DFT results

the gas-phase silylation MoF5 + SiH2Cl2 → Mo(SiHCl2)F4 + HF was studied in ωB97M-V//ωB97X-D3(BJ), where its Eckart tunnelling correction κ for the highest-energy TS at 100 °C equals 2, its Eckart tunnelling correction κ for the highest-energy TS at 200 °C equals 1.5, its Eckart tunnelling correction κ for the highest-energy TS at 300 °C equals 1.3 and its Eckart tunnelling correction κ for the highest-energy TS at 400 °C equals 1.2.

a near-interface H_i at the GaN(0001)/HfO2 interface (0.1 Å into the GaN from interface 2, the N face, (000-1), of GaN against HfO2, bonded to 1 N at charge +1, bonded to 3 Hf at charge -1) was studied in HISS (remark: one site in one model; shallow levels aren't counted; includes a wider rearrangement of the stack), where its energetically favoured charge state with EF at the top of the GaN valence band equals 1 e and its stable charge state at the CBM of GaN equals -1 e.

Within PBE0-D3(BJ)/SMD//B3LYP-D4, the wet-etch step in which aqueous F⁻ breaks the Si-O bond of the SiO2 cluster model Si(OSiH3)F2-OSiH3 (4 further explicit waters, etchant at 1 mol/L, associative path) (remark: this method missed its lab check) is found to have an Int3 adduct free energy vs. free reactants (25 °C) of 34.1 kJ mol⁻¹ and a G_rel of the product complex (25 °C, reference: infinitely separated reactants) of 1.9 kJ mol⁻¹.

Within r2SCAN meta-GGA, the W_i defect in corundum (Al2O3) (net spin 1 μB at charge +3 and 2 μB at charge +2, in a metastable form at charge +3) (remark: one charge is never the lowest (negative U); the same atoms are lower as another defect; such energies were too low in their lab check) is found to have a vertical emission energy for radiative electron capture at charge state +3 of 3.68 eV, an E_abs for electron photoemission to the conduction band from q = +2 (vertical) of 5.88 eV, a vertical emission energy for radiative capture of a hole by the defect in charge state +2 of 1.27 eV and an E_abs for hole photoemission to the valence band from q = +3 (vertical) of 3.47 eV.

The band of the O-H stretch of hydrogen-bonded OH bonded to two Hf (the higher in wavenumber of 2 such; one mode per cell) at the reacting site after the step O-H* + MoO2Cl2 → O-MoO2Cl* + HCl on hydroxylated monoclinic HfO2(001), with 7.6 bridging OH per nm² (1.1 nm² cell) was studied in r²SCAN+rVV10 (remark: the product may have lower forms), where its mean bond length ⟨r⟩ of the stretching bonds equals 0.985 Å, its Cartesian IFC between the bonded atoms in the bond direction equals 38.6 eV/Å² and its H···O hydrogen-bond length equals 1.85 Å.

the reaction SiF2I* → SiF2* + I* on Si-terminated ZrSi2(021) (axes c < a < b) was studied in harmonic transition-state theory on RPBE//rev-vdW-DF2, where its log10 of the forward rate constant in s⁻¹ at 200 °C equals 8.9, its log10 of the forward rate constant in s⁻¹ at 300 °C equals 9.6, its log10 of the forward rate constant in s⁻¹ at 400 °C equals 10.1 and its 300 °C reverse rate constant per site at unit coverages, log10(k/s⁻¹) equals 2.3.

Within HSE06 hybrid DFT, the F-for-O substitution in amorphous In-Ga oxide with 1 In to every 2 Ga (at an O site originally bonded to Ga at 1.86 Å, Ga at 1.87 Å, Ga at 2.06 Å) (remark: a learned potential made the glass; not checked against measurements; one site in one model) is found to have a Fermi level, counted upwards from the conduction band minimum, at which the ion takes two electrons and parts into a neutral O vacancy and a distant ion (charge +1) of 0.76 eV.

Within rev-vdW-DF2, IrF6 adsorbed on Si-terminated IrSi(011) (axes b < a < c) precovered with 7.6 Cl per nm² (1.57 nm² cell) (remark: this method missed its lab check on clean surfaces) is found to have an E_ads (negative if bound) of -2.38 eV.